Computed values

Mn3ZnF8 (P-42m), +1.2% uniaxial strain along [001]
functional: SevenNet-0 (machine-learned potential)
strain energy per atom: 0.499 meV atom⁻¹
uniaxial stress (tension positive): 1.050 GPa

WSeTe (P63mc), +1.5% biaxial strain in the (0001) plane, other dimensions held
functional: PBE+D3(BJ)
strain energy per atom: 5.952 meV atom⁻¹
average of the two in-plane principal stresses (tension taken as positive): 2.809 GPa

MgZnO2 (P-6m2), -0.5% biaxial strain in the (10-10) plane
functional: DFT (LDA)
strain energy per atom: 0.427 meV atom⁻¹
average of the two in-plane principal stresses (tension taken as positive): -0.869 GPa

Ba2TiTaO6 (#123), +2% (001) biaxial strain
functional: MACE-MPA-0 (machine-learned potential)
strain energy per atom: 10.20 meV atom⁻¹
average of the two in-plane principal stresses (tension taken as positive): 5.730 GPa

TaMo (#166), +1.5% (0001) biaxial strain
functional: DFT-r2SCAN
remark: doubtful
strain energy per atom: 6.595 meV atom⁻¹

cubic La2O3 (Ia-3), +2.4% biaxial strain in the (111) plane, other dimensions held
functional: DFT-PBEsol
strain energy per atom: 16.56 meV atom⁻¹
average of the two in-plane principal stresses (tension taken as positive): 5.794 GPa

Na2MgSn (#194), [0001] axis strained by +2%, remaining dimensions unchanged
functional: DFT-PBEsol
strain energy per atom: 1.047 meV atom⁻¹
uniaxial stress (tension positive): 0.709 GPa

CuGaCd (#47), -2.25% (001) biaxial strain
functional: DFT-PBEsol
remark: doubtful
strain energy per atom: 15.86 meV atom⁻¹
average of the two in-plane principal stresses (tension taken as positive): -5.482 GPa

ScAlO3 (#161), uniaxial strain ∥ [11-20]: +3.6%
functional: rigid-ion Morse (force field)
strain energy per atom: 12.27 meV atom⁻¹
uniaxial stress (tension positive): 10.95 GPa

HfTiGe2Si2 (#5), uniaxial strain ∥ [001]: -0.8%
functional: SevenNet-0 (machine-learned potential)
strain energy per atom: 0.577 meV atom⁻¹
uniaxial stress (tension positive): -1.438 GPa

CrWN2 (Pmm2), +1% uniaxial strain along [010]
functional: MACE-MPA-0 (machine-learned potential)
strain energy per atom: 1.304 meV atom⁻¹
uniaxial stress (tension positive): 4.641 GPa

macedonite (PbTiO3), uniaxial strain ∥ [001]: -1%
functional: DFT-PBEsol
strain energy per atom: 0.213 meV atom⁻¹
uniaxial stress (tension positive): -0.242 GPa

HfSnSeS3, sheet, +1.6% uniaxial strain in its plane, at right angles to a shortest lattice vector, other dimensions held
functional: PET-OMat-S (machine-learned potential)
strain energy per atom: 1.810 meV atom⁻¹
σ2D (uniaxial, tensile positive): 0.888 N/m

K2MgH4 (#139), +1.2% (001) biaxial strain
functional: PBE+D3(BJ)
strain energy per atom: 0.784 meV atom⁻¹
average of the two in-plane principal stresses (tension taken as positive): 0.666 GPa

YGaAlN3 (Cm), +4.5% shear strain between [001] and [100]
functional: PET-OMat-S (machine-learned potential)
strain energy per atom: 7.090 meV atom⁻¹
shear stress: 3.857 GPa

InGaAsSb (R3m), +2% uniaxial strain along [0001], other dimensions held
functional: PET-OMat-S (machine-learned potential)
strain energy per atom: 3.345 meV atom⁻¹
uniaxial stress (tension positive): 1.733 GPa